DFT results

1. trigonal CsSrTlCl6 (P312): r²SCAN lowest Γ-point phonon frequency excluding acoustic modes (imaginary reported as negative) 16.37 cm⁻¹, average ε_∞ 2.531, static refractive index n(0) averaged over directions 1.591, birefringence n_∥ − n_⊥ relative to the optic axis -0.072
2. rhombohedral ordered Sc0.5In0.25Al0.25N (R3m), +2.25% biaxial strain in the (0001) plane, other dimensions held: r²SCAN strain energy 17.52 meV/atom, direction-averaged in-plane stress σ_ip (positive for tension) 11.23 GPa
3. tetragonal ordered Mg0.5Zn0.5S (P-4m2), +2% biaxial strain in the (001) plane: r²SCAN strain perpendicular to the (001) plane -2.570 %
4. Rb3LaI6 (C2/m): r²SCAN mass density 3.603 g/cm^3, mean NN distance 3.323 Å, lattice parameter along the a axis 15.28 Å, lattice parameter b 9.070 Å, lattice parameter c 9.155 Å, conventional unit cell angle β 122.8 °
5. rhombohedral SrGaB2O6 (R-3), +1% biaxial strain in the (0001) plane: PET-OMat-S (machine-learned potential) lowest Γ-point phonon frequency excluding acoustic modes (imaginary reported as negative) 111.2 cm⁻¹
6. tetragonal BeCdGeTe4 (I-4): r²SCAN mean atomic volume 31 Å³/atom
7. monoclinic Ta2CdCl6 (C2/m): r2SCAN+D3(BJ) (remark: without LO-TO splitting) highest optical phonon frequency at Γ 338 cm⁻¹
8. trigonal Zr2TiTe6 (P-3m1): BEEF-vdW mean density of states in a window of roughly ±0.2 eV centred on E_F 0.411 states/eV per atom
9. Sc3Al (I4/mmm): HSE06 computed band-gap energy 0.0 eV
10. rhombohedral CaZnPH (R-3m): PBEsol lowest Γ-point phonon frequency excluding acoustic modes (imaginary reported as negative) 94.27 cm⁻¹
11. TaPt (R-3m): HSE06 mean density of states in a window of roughly ±0.2 eV centred on E_F 0.605 states/eV per atom, mean Fermi speed 6.551 10⁵ m/s
12. cubic Ni3Si (Pm-3m): BEEF-vdW mean atomic volume 11 Å³/atom
13. Fe2Ta2Te5Se (Pm): HSE06+D3(BJ) formation energy per atom -0.4 eV per atom
14. cubic ScCu4In (F-43m): r²SCAN (remark: without LO-TO splitting) highest optical phonon frequency at Γ 305 cm⁻¹
15. AgGa2Ge (P4/mmm), on the lattice of MgGa2Ge: r²SCAN (remark: doubtful: it relaxed to a cell whose proportions differ from the given one's by over 8%) mean density of states in a window of roughly ±0.2 eV centred on E_F 0.320 states/eV per atom, mean Fermi speed 11.55 10⁵ m/s, ħω_p (directional average) 9.260 eV, Drude ħω_p (ab-plane component) 9.239 eV, Drude plasma energy ħω_p along the c axis 9.303 eV, direction-averaged resistivity scaling figure of merit (ρ_0λ) 7.771 10⁻¹⁶ Ω m²
16. tetragonal ordered Sn0.75Ge0.25O2 (P-4m2), -2% biaxial strain in the (110) plane: rigid-ion Morse (force field) strain energy 8.284 meV/atom, direction-averaged in-plane stress σ_ip (positive for tension) -5.390 GPa